Q: What does r2SCAN give for the Ti_Hf defect in Ga9Hf2Mg (P4/mmm) (substitution level 1/8)?
A: The substitution energy E_sub is 0.20 eV.